Simulation summary

transition-state theory on rev-vdW-DF2//r²SCAN+rVV10 run on hydroxylated m-ZrO2(-111) slab carrying 4.5 bridging OH per nm², reaction HfI4 → HfI3* + I*, 1.33 nm² supercell, gas pressure 10 Pa (remark: this method missed its lab check on sticking probabilities) finished: log10 of the rate constant of the reverse reaction in s⁻¹ at 250 °C = 8.6
transition-state theory on r²SCAN+rVV10 run on bare TiN(100), reaction RuCp2 → C10H9Ru* + H* (by C-H scission, with the H going to the surface's N; RuCp2 = bis(cyclopentadienyl)ruthenium) at a full inhibitor layer of acetic acid (bound by AcOH → C2H3O2* + ½ H2; 5.6 per nm²), 1.78 nm² cell, gas at 10 Pa (remark: not checked against measurements; a higher saddle may lie on the way; a product has no bond to the surface, and might desorb; with estimated vibrations) finished: log10 of the rate constant of the reverse reaction in s⁻¹ at 250 °C = 6.4
transition-state theory on optB88-vdW//r²SCAN+rVV10 run on AlN(0001) with a mixed 3:1 NH2:NH3 termination, one group on every top Al atom, reaction N-H* + SiMe2(NMe2)2 → N-SiMe2(NMe2)* + HNMe2 (SiMe2(NMe2)2 = bis(dimethylamino)dimethylsilane), 1.00 nm² supercell, gas pressure 10 Pa (remark: r2SCAN+rVV10 missed its lab check on sticking probabilities; includes a surface proton's move; the polar slab has an unscreened field) finished: log10 of the rate constant of the reverse reaction in s⁻¹ at 250 °C = -5.7
transition-state theory on ωB97M-V//r²SCAN+rVV10 run on amorphous HfO2 with 6.7×10¹⁴ OH/cm², reaction [C2H5O]* + HfCl4 → Cl* + [C2H5O]HfCl3 at a full inhibitor layer of ethanol (bound by EtOH + OH* → C2H5O* + H2O; 5.9 per nm²), 1.19 nm² supercell, gas pressure 10 Pa (remark: not checked against measurements; from a constrained structure, not a true saddle; in the adsorbed product the ligand only bridges to the surface; one patch of a glass that a learned potential made; the top may be a constrained point on the way into the layer; with estimated vibrations) finished: log10 of the rate constant of the reverse reaction in s⁻¹ at 250 °C = -0.1
transition-state theory on rev-vdW-DF2//r²SCAN+rVV10 run on bare W(110), reaction HfCp2Me2 → Hf(C5H5)2Me* + Me* (HfCp2Me2 = bis(cyclopentadienyl)dimethylhafnium) at a full inhibitor layer of ethanol (bound by EtOH → C2H5O* + ½ H2; 6.7 per nm²), less one molecule per cell,, 1.48 nm² cell, gas at 10 Pa (remark: not checked against measurements; a product has no bond to the surface, and might desorb; an unconfirmed saddle; the reference layer relaxed to a lower form; with estimated vibrations) finished: log10 of the rate constant of the reverse reaction in s⁻¹ at 250 °C = 1.1
transition-state theory on optB88-vdW//r²SCAN+rVV10 run on clean ruthenium (0001) surface, reaction Hf(NMe2)4 → C8H23HfN4* + H* (by C-H scission; Hf(NMe2)4 = tetrakis(dimethylamido)hafnium) at a full inhibitor layer of CF3COOH (bound by CF3COOH → C2O2F3* + ½ H2; 6.3 per nm²), less one molecule per cell,, 1.57 nm² supercell, gas pressure 10 Pa (remark: not checked against measurements; with estimated vibrations) finished: log10 of the rate constant of the reverse reaction in s⁻¹ at 250 °C = 1.1, log10 of the probability of reaction per gas-surface collision at 250 °C = -10.9
transition-state theory on optB88-vdW//r²SCAN+rVV10 run on methylated amorphous SiO2 (a model of SiOCH), with 2.8 Si-CH3 and 1.4 OH per nm², carrying the product of O-H* + Ru(PhEt)(Et-chd) → O-Ru(PhEt)(Et-chd·H)*, reaction Ru(PhEt)(Et-chd·H)* + H2 → Ru(Et-chd·H)(H2)* + PhEt (with further changes of bonds), 1.45 nm² cell, gas at 10 Pa (remark: not checked against measurements; a lower path may exist; a structure isn't fully relaxed; an unconfirmed saddle; one patch of a glass that a learned potential made; other bonds change too; the saddle may be that of another motion; the slab may have a lower form; with estimated vibrations) finished: log10 of the rate constant of the reverse reaction in s⁻¹ at 250 °C = -0.6
transition-state theory on r²SCAN+rVV10 run on clean platinum (111) surface, reaction Ru(chd)(CO)3 → Ru(chd)(CO)2* + CO* (Ru(chd)(CO)3 = tricarbonyl(1,3-cyclohexadiene)ruthenium), 1.07 nm² supercell, gas pressure 10 Pa (remark: this method missed its lab check on sticking probabilities; a lower path may exist; its electronic state is in doubt) finished: log10 of the rate constant of the reverse reaction in s⁻¹ at 250 °C = 3.1, log10 of the probability of reaction per gas-surface collision at 250 °C = 0.0
transition-state theory on ωB97M-V//r²SCAN+rVV10 run on amorphous Al2O3 with 7.2×10¹⁴ OH/cm², reaction OH* + Hacac → acac* + H2O (Hacac = acetylacetone (enol)), 1.11 nm² supercell, gas pressure 10 Pa (remark: r2SCAN+rVV10 missed its lab check on sticking probabilities; one patch of a glass that a learned potential made; other bonds change too; the slab has a lower form) finished: log10 of the rate constant of the reverse reaction in s⁻¹ at 250 °C = 9.9
transition-state theory on optB88-vdW//r²SCAN+rVV10 run on bare NiSi(010), in the setting Pnma, whose b is the shortest axis, reaction MoCl5 → MoCl4* + Cl* at a full inhibitor layer of (dimethylamino)trimethylsilane (bound by SiMe3(NMe2) → SiC5H14N* + ½ H2; 0.9 per nm²), 1.13 nm² cell, gas at 10 Pa (remark: not checked against measurements; an unconfirmed saddle; other bonds change too; the slab has a lower form; with estimated vibrations) finished: log10 of the rate constant of the reverse reaction in s⁻¹ at 400 °C = 10.7
transition-state theory on rev-vdW-DF2//r²SCAN+rVV10 run on wurtzite CoO(0001) with 5.7 bridging OH per nm² (a model of cobalt's native oxide), reaction Ru(EtCp)2 → C14H17Ru* + H* (by C-H scission; Ru(EtCp)2 = bis(ethylcyclopentadienyl)ruthenium) at a full inhibitor layer of aniline (bound by aniline + OH* → C6H6N* + H2O; 3.6 per nm²), 1.40 nm² cell, gas at 10 Pa (remark: not checked against measurements; an unconfirmed saddle; other bonds change too; this method nearly closes the oxide's gap; with estimated vibrations) finished: log10 of the rate constant of the reverse reaction in s⁻¹ at 250 °C = 7.8
transition-state theory on optB88-vdW//r²SCAN+rVV10 run on amorphous Ta2O5 with 4.7 OH per nm², reaction O-H* + MoO2Br2 → O-MoO2Br* + HBr, 1.27 nm² cell, gas at 10 Pa (remark: r2SCAN+rVV10 missed its lab check on sticking probabilities; a lower path may exist; one patch of a glass that a learned potential made; the product isn't quite the equation's; the slab has a lower form; with estimated vibrations) finished: log10 of the rate constant of the reverse reaction in s⁻¹ at 250 °C = 11.0